Calculated properties

Within transition-state theory with Eckart tunneling on ωB97M-V//ωB97X-D3(BJ), the gas-phase protolysis Pt(MeCp)(CH3)3 + CH3C(O)OH → Pt(CH3C(O)O)(MeCp)(CH3)2 + CH4 (remark: this method missed its lab check on rates) is found to have a log10 of the rate constant in cm³ molecule⁻¹ s⁻¹ (100 °C, high-pressure limit) of -32.5, a log10 of the rate constant in cm³ molecule⁻¹ s⁻¹ (200 °C, high-pressure limit) of -29.0, a log10 of the rate constant in cm³ molecule⁻¹ s⁻¹ (300 °C, high-pressure limit) of -26.7 and a log10 of the rate constant in cm³ molecule⁻¹ s⁻¹ (400 °C, high-pressure limit) of -25.0.